First-principles data

According to PET-MAD-S 1.6 (machine-learned potential), Mg2Pb3S4Se (R-3m) has an incompressibility of 61 GPa. According to N12, Ca5MnSe6 (C2/m) has a maximum local spin moment of 4.291 Bohr magnetons. At the rev-vdW-DF2 level, the (110) surface of IrCuAl2 (Cmme) (4.3 Å film) shows a DOS near E_F (about ±0.2 eV) of 0.571 states/eV per atom. At the MS2 level, a Mg substitutional on Na in NaAgF₆ (R3̄, rhombohedral) (1 of 4 replaced) (remark: doubtful: it includes the strain energy of another functional's geometry) shows a substitution energy of -3.52 eV. According to r²SCAN, the ScNiCu(110) surface (I4mm, tetragonal) (t_film = 11.3 Å) has a DOS near E_F (about ±0.2 eV) of 0.657 states/eV per atom. According to HSE06, TaPt₅ (C2/m, monoclinic) has a calculated bandgap energy of 0.00 eV. According to MACE-MPA-0 (machine-learned potential), LaSc₂Al₃ (P4/mmm, tetragonal) has a C44 of 62.12 GPa and a Poisson's ratio (Hill) of 0.282. According to HSE06, La₂Pt₂SbP (P3m1, trigonal) has a DOS near E_F (about ±0.4 eV) of 0.313 states/eV per atom.